[r2SCAN meta-GGA] beta-silicon nitride, (10-10) surface plane (remark: may be polar): specific surface energy = 2.6 J/m2; vs experimental value: Si3N4 (phase not stated): mean surface energy = 1.8 J/m² (powder, clean, not oxidised)
[r2SCAN+rVV10] hexagonal Ta2CrB6 (P6/mmm, No. 191): largest local moment = 2.37 μ_B, magnetization = 0.36 T, unsigned degree of spin polarisation at EF = 4 %, energy of the lowest non-ferromagnetic order relative to the ferromagnetic state = 16 meV per magnetic atom
[r2SCAN+rVV10] tetragonal ZrPdCu (P4/nmm, No. 129): shear modulus = 52 GPa, Young's modulus E = 141 GPa
[r2SCAN meta-GGA] monoclinic Pd7Ga3 (C2/m, No. 12): bulk modulus B = 167 GPa
[r2SCAN meta-GGA] ilmenite zinc metastannate, neutral V_Sn: M_tot(with vacancy) − M_tot(pristine) = 0.00 μ_B
[r2SCAN+rVV10] Y10Sb3Te3 (P-62m): bulk modulus B = 71 GPa
[r2SCAN, against HSE06's band edges] monoclinic ZrO2 (P21/c), Mg on Zr's site: donor energy level below the bottom of the conduction band = 4.30 eV, acceptor energy level EA measured from the top of the valence band = 1.26 eV, deepest defect level measured from the nearest band edge = 1.26 eV
[r2SCAN+rVV10] Au2(SeO3)2(SeO4) (Cmc21): calculated density = 6.03 g/cm³, energy above the lowest-energy combination of other phases = 8 meV atom⁻¹, energy of cohesion = 3.48 eV per atom